Computed values

[HSE06-D3(BJ)//r2SCAN+rVV10] a-SiO2 slab with 4.1 surface OH per nm², reaction Ru(C6H6)(chd) → Ru(C6H6)* + chd (Ru(C6H6)(chd) = (benzene)(1,3-cyclohexadiene)ruthenium) at a full inhibitor layer of bis(dimethylamino)dimethylsilane (bound by SiMe2(NMe2)2 + H* → SiC4H12N* + C2H7N; 2.1 per nm²), cell footprint 1.45 nm² (remark: not checked against measurements; from a constrained structure, not a true saddle; includes a rearrangement of the surface; one patch of a glass that a learned potential made; the constraint may raise the top; the products lie above the transition state; the slab has a lower form): transition-state energy (relative to the separated reactants) = 2.97 eV, shift of the transition-state energy by the inhibitor (inhibited less uninhibited surface, each at its best site) = 2.25 eV
[r2SCAN+rVV10] clean Ru(0001) surface, reaction Hf(NMe2)4 → Hf(NMe2)3* + NMe2* (Hf(NMe2)4 = tetrakis(dimethylamido)hafnium) at a full inhibitor layer of 1,3-dimethylimidazol-2-ylidene (bound by IMe → C5H7N2* + ½ H2; 3.8 per nm²), cell footprint 1.57 nm² (remark: not checked against measurements; from a constrained structure, not a true saddle): transition-state energy (relative to the separated reactants) = 6.52 eV, activation barrier (from the adsorbed state) = 7.25 eV, shift of the transition-state energy by the inhibitor (inhibited less uninhibited surface, each at its best site) = 9.71 eV